Computed values

According to r²SCAN+rVV10, a surface Al atom (bonded to 7 Al, and to Cl of the adsorbate; 0.3 Å above the adsorbate-free surface's top heavy atom) beside the adsorbed product of the step MoO2Cl2 → MoOCl2* + O* on adsorbate-free Al(111) (adsorbate coverage of 0.91 per nm²) (remark: the product may have lower forms) has a minimum Al–Al bond length of 2.80 Å, a longest Al-Al bond distance of 3.01 Å and a substrate–adsorbate bond distance d(Al–Cl) of 2.40 Å.